First-principles data

* gaseous Os(OH)3⁺, triplet, cation of: trihydroxoosmium: ωB97X-D3(BJ) r(Os-O) (center to ligand) 1.792 Å, smallest O–Os–O bond angle 119 deg, max. bond angle O-Os-O 122 deg
* gaseous OsO3F⁺, singlet, cation of: fluorotrioxoosmium: ωB97X-D3(BJ) r(Os-O) (center to ligand) 1.655 Å, Os–F distance 1.796 Å, bond angle ∠(F–Os–O) 110 deg, ∠O–Os–O 109 deg
* gaseous OsO2Cl2, name: dichlorodioxoosmium: ωB97X-D3(BJ) r(Os-O) (center to ligand) 1.672 Å, r(Os-Cl) (center to ligand) 2.237 Å, ∠Cl–Os–Cl 88 deg, bond angle ∠(Cl–Os–O) 109 deg, ∠O–Os–O 126 deg
* gaseous Os(OH), name: hydroxoosmium: ωB97X-D3(BJ) Os–O distance 1.841 Å
* gaseous OsO2⁻, doublet, anion of: osmium dioxide: ωB97X-D3(BJ) r(Os-O) (center to ligand) 1.719 Å, ∠O–Os–O 152 deg
* gaseous OsO: PBE0-D3(BJ) (remark: spin-orbit coupling is treated only roughly; a ground state's spin is unsure) Os-O bond length (central atom to ligand) 1.702 Å, partial charge on the central Os from IAO population analysis 0.65 e, q(Os) of the central atom from Bader analysis 0.76 e